DFT results

MgBeCd2Te4 [Cm] was studied in OFR2, where its computed smallest valence-to-conduction band gap at the same k-point equals 1.575 eV. Within HSE06, Cd$_\text{Al}$ in silver aluminum selenide (AgAlSe$_2$) [P4$_2$/m] (1 out of 8) (remark: doubtful: it includes the strain energy of another functional's geometry) is found to have an energy of substitution of 2.86 eV.